Calculated properties

the gas-phase dissociative electron attachment e⁻ + TaCl4(dmp) → TaCl3(dmp)⁻ + Cl, dmp: 3-dimethylaminopropyl by B2GP-PLYP-D3(BJ)//ωB97X-D3(BJ) (remark: not checked against measurements) => thermochemical threshold at 0 K 2.92 eV
antipolar Pbca Hf<sub>0.5</sub>Zr<sub>0.5</sub>O<sub>2</sub> (211) slab in vacuum (2 cation layers), clean slab, Hf and Zr on alternating planes, indexed to a 10.0 × 5.2 × 5.1 Å bulk cell by r²SCAN+rVV10 (remark: this method missed its lab check; it may have no barrier to the lower form; only metastable) => expansion (+) or contraction (−) of the 1–2 cation layer spacing relative to bulk (numbering starts at the face with the higher vacuum level) 0.5 %
clean monoclinic WO<sub>3</sub>(001), ordered monolayer of the alcohol C18H38O (R-OH → RO* + H*, R = octadecyl, H* on a surface anion) by r²SCAN+rVV10 on rev-vdW-DF2 geometries (remark: not checked against measurements; a small difference, which magnifies errors; at one density or more, protons moved, so the layer isn't quite the equation's product) => energy change per molecule added on taking the packing density from 1.84 to 3.69 per nm² (negative if energy is released) -2.9 eV
amorphous InGaZnO<sub>4</sub> with one O atom replaced by N, O site originally coordinated by Ga (1.83 Å) and three In (2.11, 2.18 and 2.27 Å) by HISS (remark: a learned potential made the glass; not checked against measurements, and a related check on crystals missed; one site in one model) => E<sub>CBM</sub> - E(-/+) 1.39 eV, E(-/+) - E<sub>VBM</sub> 2.00 eV
He + Lu system (two neutral atoms in free space), lowest-energy electronic solution found by scalar-relativistic r²SCAN => energy spacing of the two most stable electronic configurations identified at an interatomic distance of 0.1 Å 0.08 eV, energy spacing of the two most stable electronic configurations identified at an interatomic distance of 0.125 Å 0.11 eV, energy spacing of the two most stable electronic configurations identified at an interatomic distance of 0.15 Å 0.14 eV, energy spacing of the two most stable electronic configurations identified at an interatomic distance of 0.2 Å 0.23 eV, energy spacing of the two most stable electronic configurations identified at an interatomic distance of 0.25 Å 0.37 eV, energy spacing of the two most stable electronic configurations identified at an interatomic distance of 0.3 Å 0.54 eV
a vacancy of Sn beside a vacancy of S in free-standing monolayer 1T-SnS2 by r²SCAN+rVV10 (remark: one charge is never the lowest in HSE06 (negative U); such values missed their lab check) => E(+/2+) - E<sub>VBM</sub> 0.72 eV, E<sub>CBM</sub> - E(+/2+) 1.23 eV, ε(+2/+1) − E<sub>vac</sub> -6.39 eV, E(0/+) - E<sub>VBM</sub> 0.61 eV, E<sub>CBM</sub> - E(0/+) 1.34 eV, ε(+1/0) − E<sub>vac</sub> -6.50 eV
free-standing 2H-WS<sub>2</sub> monolayer with Ir at the W site by dielectric-dependent range-separated hybrid r²SCAN (remark: a charge is only barely stable; such values missed their lab check) => E(+/2+) - E<sub>VBM</sub> 0.07 eV, E<sub>CBM</sub> - E(+/2+) 2.86 eV, ε(+2/+1) − E<sub>vac</sub> -6.36 eV
(103) TB in NiSi (MnP structure) by LAK + Landauer transport (remark: the same calculation in r2SCAN missed its lab check on pure metals' clean boundaries; a lower structure may exist) => area-normalized resistance 2.26 fΩ m², mean electron reflectivity 55.9 %, Landauer conductance per unit area 0.2469 ×10¹⁵ S/m²
SiF<sub>4</sub>/Si(100)-(2×1) with OH and H on opposite ends of each dimer and every OH on the same side of the row, adsorbed without dissociation, 0.85/nm² by HSE06-D3//r²SCAN+rVV10 (remark: not checked against measurements) => E<sub>slab</sub>+ads − E<sub>slab</sub> − E<sub>ads</sub>,free -0.39 eV
TiC(311) slab (#225), slab thickness 15.7 Å, surface cell 1×1, ions relaxed, plane spacing d = 0.65 Å at the cut, as-cut terminations C and Ti by r²SCAN (remark: may depend on the slab's thickness; r2SCAN probably overstates the clean faces' magnetism) => electron work function (on the side cut with C outermost) 3.86 eV, electron work function (on the side cut with Ti outermost) 3.27 eV
WSi<sub>2</sub>, step edge parallel to [001] between (110) terraces, C11b structure, unreconstructed, one layer high, from the vicinal (310) surface with terraces 4.5 Å wide, for the W atom with 8 neighbours within 3.13 Å by GGA-PBEsol => displacement u<sub>⊥</sub> from the bulk lattice site (normal to the vicinal plane, positive outwards) -0.11 Å, average relative bond-length change Δd/d<sub>bulk</sub> -1.5 %, ε<sub>d</sub> − E<sub>F</sub> (occupied states only) -2.48 eV
TiAl (#123), nitrogen trapped by the aluminum vacancy, 1 Al and 4 Ti around the nitrogen atom by r²SCAN (remark: not checked against measurements; run without spin, though r2SCAN would give the crystal moments) => interstitial N–vacancy binding energy without zero-point correction (positive = attractive) 0.79 eV, E<sub>bind</sub>(N_i–vacancy) incl. ZPE (attraction positive) 0.79 eV
single Mo adatom on one layer of pseudomorphic Pt on W(110) by transition-state theory on PBEsol with r²SCAN+rVV10's prefactor (remark: not checked against measurements; functionals disagree on its spin; the added element's arrangement is assumed; the prefactor is assumed, and may be tenfold off) => adatom-surface atom exchange rate per path at 25 °C 360 s⁻¹, adatom-surface atom exchange rate per path at 100 °C 39000 s⁻¹, adatom-surface atom exchange rate per path at 250 °C 8.2e+06 s⁻¹, adatom-surface atom exchange rate per path at 400 °C 1.6e+08 s⁻¹
first transition state in the aqueous cleavage of the Ga-O bond of Ga(OH)2(H2O)-OIn(OH)2(H2O) (a cluster model of an oxide of In, Ga, Zn or Sn, such as IGZO or ITO) by H3PO4, 3 further explicit waters, etchant at 1 mol/L, a path on which the metal first binds the new group; at this point: Ga-O forms and H transfer by B3LYP-D4/C-PCM => interatomic distance r(Ga-O) for the bond to the departing group 1.951 Å, imaginary frequency (absolute value) 722 cm-1, length of the forming Ga–O bond 2.171 Å, angle between the forming bond and the leaving-group bond 85 deg
clean (0001) surface of ruthenium, reaction RuO4 → RuO3* + O* at a full inhibitor layer of ethanethiol (bound by EtSH → C2H5S* + ½ H2; 6.3 per nm²), less one molecule per cell,, 1.57 nm² slab cell, gas phase at 10 Pa by transition-state theory on r²SCAN+rVV10 (remark: not checked against measurements; an unconfirmed saddle; the inhibitors move aside, over an unknown barrier; with estimated vibrations) => Arrhenius activation energy at 250 °C, relative to the adsorbed state 0.42 eV, log10 of the first-order pre-exponential factor for reaction of the adsorbed species in s⁻¹ at 250 °C 13.2, log10 of the surface reaction rate constant relative to the adsorbed state, k in s⁻¹, T = 250 °C 9.2, decadic logarithm of the reverse reaction rate constant, k in s⁻¹, at 250 °C 1.3, log10 of the fraction of impinging molecules that react at 250 °C 0.0
Cu (#225), (111) cleavage through a layer of substitutional Pb on Cu sites, 4.52 Pb atoms/nm² (1 per 4 primitive surface cells), charge-neutral supercell, cleaved between atomic layers 2.06 Å apart by r²SCAN+rVV10 on r²SCAN geometries (remark: not checked against measurements) => change in rigid work of separation per Pb atom relative to the pure crystal -1.61 eV, ideal cleavage strength (rigid separation, estimated at the opening where the r2SCAN stress peaks) 16.0 GPa, relative shift of the maximum traction from the pure-crystal value, estimated at the opening of maximum traction in r2SCAN -33.4 %